## Fm-3m TiC(100) on F-43m ScAuSn(100)
r²SCAN+rVV10 with HSE06 band edges results
remark: this method failed a lab check: a barrier's change between two metals on one substrate
electron barrier: 0.36 eV
hole barrier: -0.21 eV

## NiSi/Si(111) stack, with segregated Te
r²SCAN with HSE06 band edges results
remark: this method failed its lab check
electron barrier: 0.47 eV
hole barrier: 0.64 eV

## LaAlO3(10−10)–NiAl(110) interface
r²SCAN+rVV10 with HSE06 band edges results
electron barrier: 1.48 eV

## orthorhombic NiSb2(010) on top of tetragonal Cu2ZnSnS4(001)
r²SCAN+rVV10 with HSE06 band edges results
remark: this method failed a lab check: a barrier's change between two metals on one substrate
electron barrier: 0.69 eV
hole barrier: 0.64 eV

## orthorhombic Nb2B3(010) on top of monoclinic GdNbO4(010)
r²SCAN+rVV10 with HSE06 band edges results
remark: this method failed a lab check: a barrier's change between two metals on one substrate; 4f levels left out
electron barrier: 0.66 eV
hole barrier: 4.52 eV

## orthorhombic Pd3B(010) on top of orthorhombic TaVO5(100)
r²SCAN+rVV10 with HSE06 band edges results
remark: this method failed a lab check: a barrier's change between two metals on one substrate
electron barrier: 0.01 eV
hole barrier: 3.48 eV

## P6/mmm YSi2(11-20) on C2/c BeP2(110)
r²SCAN+rVV10 with HSE06 band edges results
remark: this method failed a lab check: a barrier's change between two metals on one substrate
electron barrier: 0.77 eV
hole barrier: 0.78 eV

## AuAl2/ZnSe(001) stack
r²SCAN with HSE06 band edges results
remark: this method failed a lab check: a barrier's change between two contacts on one III–V crystal; this method failed a lab check: a barrier's change between two nitrides or other such compounds on Si or Ge
electron barrier: 0.82 eV
hole barrier: 1.47 eV

## CoAl(110) on CaF2(111) (fluorite structure)
r²SCAN+rVV10 with HSE06 band edges results
electron barrier: 3.89 eV

## CoSi2(111)/1L PdSe2 junction
r²SCAN+rVV10 with HSE06 band edges results
remark: the sheet didn't stay whole; this method failed a lab check: a barrier's change between two contacts, against spectra
electron barrier: 0.973 eV
hole barrier: 1.272 eV

## monolayer ZrS2 on In(101)
r²SCAN+rVV10 with HSE06 band edges results
remark: this method failed a lab check: a barrier's change between two contacts, against spectra
electron barrier: 0.283 eV
hole barrier: 1.703 eV

## a-Si0.7B0.3O1.85/GaN stack
r²SCAN with hybrid band edges results
remark: a learned potential made the glass; this method failed a lab check: barrier for electrons
electron barrier: 4.288 eV